DFT results

Calculations on substitutional vanadium on the Si site paired with substitutional S on the C site in 4H-carborundum (4H polytype, charge 0, spin 3/2, on the quasi-cubic site of C and the quasi-cubic site of Si, about Cs symmetry, nucleus: Si with 4 C at 1.83 to 1.93 Å, 2.68 Å from the atom with the most spin) with HSE yield a spin-up minus spin-down electron count in the atom's Voronoi cell of 0.032 electrons, a spin-up minus spin-down s occupation in the atom's PAW sphere of 0.002 electrons, an integrated p spin density inside the atomic PAW sphere of 0.002 electrons and a d-orbital spin population in the atom's PAW sphere of 0.009 electrons.
With HSE, we obtain for the Ti–S complex (Ti_Hf–S_O) in monoclinic hafnium(IV) oxide (charge -1, spin 1/2, on the O site with 3 Hf at a mean 2.08 Å, about C1 symmetry, nucleus: Hf with 6 O at 2.04 to 2.29 Å and 1 S at 2.49 Å, 3.95 Å from the atom with the most spin) a spin-up minus spin-down electron count in the atom's Voronoi cell of 0.008 electrons and a d-orbital spin population in the atom's PAW sphere of 0.007 electrons.